Simulation summary

| Crystal | Space group | Method | Maximum longitudinal piezoelectric coefficient e_33* [C/m2] | Maximum d_33 over all directions [pC/N] | Magnitude of d_h [pC/N] | Maximum longitudinal piezoelectric voltage coefficient [mV m/N] | Largest squared electromechanical coupling coefficient for thickness vibration [%] | Maximum e_31,f [C/m2] |
|---|---|---|---|---|---|---|---|---|
| AgGaSe2 | P-4m2 | r2SCAN+rVV10 and r2SCAN | 0.14 | 3.4 | 0.0 | 34.8 | 0.2 | 0.17 |